With optB88-vdW, we obtain for W2Mo3S5Se5 in Cm a calculated widest gap in the density of states around EF of 0.903 eV and a calculated ε(lowest unoccupied) − ε(highest occupied) of 0.903 eV.